First-principles data

Formula; Space group; Case; Method; Remark; Result
cubic Ti₂MoNi; Fm3̄m; -; PBEsol; -; density of states within about 0.4 eV of the Fermi energy 0.666 states/eV per atom
tetragonal TiNbAl₂; I4̄m2; mercury-for-aluminum substitution (HgAl) (site 1 of 2), substitution level 1/18; LDA; -; density of states within about 0.4 eV of the Fermi energy 0.670 states/eV per atom
6H-BaFeO₃; P6₃/mmc; neutral vacancy on the iron sublattice (VFe) (site 1 of 2), 30-atom supercell; PBEsol; -; "density of states within about 0.4 eV of the Fermi energy 0.372 states/eV per atom; degree of spin polarisation around EF 29.23 %; total magnetization of the cell 13.7 μ_B; highest spin magnetic moment among all atomic sites 2.031 μ_B"
orthorhombic Nb₁₂MoAl₃; Pmmm; -; HISS; -; density of states within about 0.4 eV of the Fermi energy 0.742 states/eV per atom
hexagonal Zr₅Ga₃O; P6₃/mcm; hafnium-for-zirconium substitution (HfZr) (17-fold site), substitution level 1/20; r2SCAN+SOC; -; density of states within about 0.4 eV of the Fermi energy 0.546 states/eV per atom
orthorhombic W₃MoRu₁₂; Pmm2; neutral tungsten on the ruthenium site (WRu) (site 2 of 8), 32-atom supercell; PBEsol; -; density of states within about 0.4 eV of the Fermi energy 0.941 states/eV per atom
L12 Pt₃Ag; Pm3̄m; -; r2SCAN; -; density of states within about 0.4 eV of the Fermi energy 0.818 states/eV per atom
monoclinic Cs₂CuAgCrTe₄; Cm; -; r2SCAN; -; "density of states within about 0.4 eV of the Fermi energy 0.407 states/eV per atom; degree of spin polarisation around EF 13.11 %; highest spin magnetic moment among all atomic sites 3.375 μ_B; E_mix (ref. Cs₂Cu₂CrTe₄ and Cs₂Ag₂CrTe₄, both C2/m) 12.47 meV/atom"
orthorhombic Ca₂PdAu; Cmmm; -; PBEsol; -; "density of states within about 0.4 eV of the Fermi energy 0.452 states/eV per atom; arithmetic mean of the Voigt and Reuss shear moduli 26.33 GPa; E_VRH 68.77 GPa; ν (Hill average) 0.306; longitudinal sound velocity vl (polycrystalline) 3.594 km/s; polycrystalline transverse sound velocity 1.900 km/s"
trigonal Zr₃IrRhAuZn₃; P3; neutral rhodium on the zirconium site (RhZr), 27-atom supercell; r2SCAN; -; density of states within about 0.4 eV of the Fermi energy 0.550 states/eV per atom
A15 niobium-germanium; -; lithium-for-germanium substitution (LiGe), x_Li = 6.25%; r2SCAN; doubtful: the average over energy may be far from the value at the Fermi level itself, and can even change the other way; density of states within about 0.4 eV of the Fermi energy 1.028 states/eV per atom
monoclinic Ni₄Au₃In₃; P2/m; -; PBEsol; -; density of states within about 0.4 eV of the Fermi energy 0.621 states/eV per atom
hexagonal TaNb₂CN₂; P6̄m2; chlorine-for-nitrogen substitution (ClN) (next to 3 Nb and 3 Ta), substitution level 1/16; HSE06; -; density of states within about 0.4 eV of the Fermi energy 0.226 states/eV per atom
L21 ZrAu₂In; -; -; AM05; -; density of states within about 0.4 eV of the Fermi energy 0.363 states/eV per atom
monoclinic Nb₆Mo₅Rh; C2/m; neutral rhodium on the molybdenum site (RhMo) (site 2 of 3), 24-atom supercell; r2SCAN+SOC; doubtful: the average over energy may be far from the value at the Fermi level itself, and can even change the other way; density of states within about 0.4 eV of the Fermi energy 0.554 states/eV per atom
trigonal MgYAlGe₂; P3m1; lithium-for-magnesium substitution (LiMg), x_Li = 25%; TM; -; density of states within about 0.4 eV of the Fermi energy 0.221 states/eV per atom
rhombohedral Sc₈C₃N; R3̄m; -; r2SCAN; -; density of states within about 0.4 eV of the Fermi energy 0.582 states/eV per atom
hexagonal Hf₄C₂SbTe; P6̄m2; silicon-for-antimony substitution (SiSb), substitution level 1/4; PBEsol; -; density of states within about 0.4 eV of the Fermi energy 0.334 states/eV per atom
cubic HfVCo₄; F4̄3m; neutral vacancy on the vanadium sublattice (v_V), 24-atom supercell; r2SCAN; -; "density of states within about 0.4 eV of the Fermi energy 0.987 states/eV per atom; degree of spin polarisation around EF -26.84 %; highest spin magnetic moment among all atomic sites 1.735 μ_B"
tetragonal La₄BiTe₇; P4̄m2; neutral bismuth on the tellurium site (BiTe) (site 4 of 5), 24-atom supercell; r2SCAN; doubtful; density of states within about 0.4 eV of the Fermi energy 0.258 states/eV per atom
tetragonal La₂Pd₄As₃Te; P4̄m2; -; r2SCAN; -; density of states within about 0.4 eV of the Fermi energy 0.454 states/eV per atom
rhombohedral La₂FeZnO₆; R3̄; neutral iron on the zinc site (FeZn), 40-atom supercell; r2SCAN+SOC; -; "density of states within about 0.4 eV of the Fermi energy 0.158 states/eV per atom; total magnetization of the cell 18.01 μ_B; highest spin magnetic moment among all atomic sites 3.760 μ_B; maximum on-site orbital magnetic moment (absolute value) 0.010 μ_B"
Sr3NiAl3Ge2; P-62m; Sn substituting for Al, 5.56% Sn; HSE06; -; density of states within about 0.4 eV of the Fermi energy 0.315 states/eV per atom
monoclinic Hf₃Zr₄N₇; C2/m; -; PBEsol; -; density of states within about 0.4 eV of the Fermi energy 0.317 states/eV per atom
hexagonal HfRh₆Si₄; P6̄m2; -; PBEsol; -; density of states within about 0.4 eV of the Fermi energy 0.404 states/eV per atom
orthorhombic Pd₇BiAs₂; Fmmm; -; mTASK; -; density of states within about 0.4 eV of the Fermi energy 0.411 states/eV per atom
RuNi3Al4; P4/mmm; -; r2SCAN; -; density of states within about 0.4 eV of the Fermi energy 0.416 states/eV per atom
monoclinic Si₄C₃Ge; Pm; neutral vacancy on the silicon sublattice (VSi) (site 4 of 8), 32-atom supercell; LDA; -; density of states within about 0.4 eV of the Fermi energy 0.134 states/eV per atom
orthorhombic lead dioxide (PbO₂); Pnma; bromine-for-oxygen substitution (BrO) (4-fold site), substitution level 1/16; mTASK; -; density of states within about 0.4 eV of the Fermi energy 0.077 states/eV per atom
orthorhombic NbSe₅; Cmcm; -; rVV10; doubtful; density of states within about 0.4 eV of the Fermi energy 0.446 states/eV per atom
orthorhombic NbWMo₂Se₈; Imm2; neutral vacancy on the selenium sublattice (VSe) (site 2 of 4), 24-atom supercell; HSE06; doubtful: the cell's symmetry or starting geometry may have kept it from a lower structure; density of states within about 0.4 eV of the Fermi energy 0.223 states/eV per atom
orthorhombic MoCo₅PtAl; Amm2; neutral cobalt on the molybdenum site (CoMo), 32-atom supercell; PBEsol; -; "density of states within about 0.4 eV of the Fermi energy 1.170 states/eV per atom; degree of spin polarisation around EF -36.74 %; total magnetization of the cell 20.52 μ_B; highest spin magnetic moment among all atomic sites 1.766 μ_B"